Computed values

Calculations on a surface Rh atom (bonded to 9 Rh, and to Mo of the adsorbate; 0.1 Å below the adsorbate-free surface's top heavy atom) beside intact adsorbed MoCl5 on bare Rh(111) slab (coverage = 1.01/nm2) with RPBE ΔSCF on r²SCAN+rVV10 geometries (remark: its lab check passed, but had no case like this; includes a rearrangement of the slab) yield an EB(Rh 3d5/2) (EF = 0, calibrated to one experimental line) of 307.10 eV and a ΔBE(Rh 3d5/2) vs. the substrate peak of -0.12 eV.